DFT results

| Formula | Theory | Remark | Result |
|---|---|---|---|
| P63/mmc PtSn(10-11) on P63/m LaBr3(10-10) | r2SCAN+rVV10 | this method failed a lab check: work of separation | interfacial work of separation 0.45 J/m² |
| ZrIr3/3C-SiC(110) interface | r2SCAN with HSE06 band edges | this method failed its lab check | Schottky barrier to the conduction band 0.81 eV; Schottky barrier to the valence band 1.41 eV |